Formula  System  Functional  Calculated lowest direct bandgap [eV]  experiment
(001) rock salt AgCl surface  t_film = 16.3 Å  DFT-r2SCAN  2.679  bulk AgCl (Fm-3m): smallest direct gap = 5.15 eV